## cotunnite-type calcium difluoride, -1% [010] uniaxial strain
r2SCAN results
hole mass (harmonic mean over directions): 2.265 m_e
energy relative to the unstrained cell: 0.564 meV/atom
uniaxial stress, positive in tension: -1.074 GPa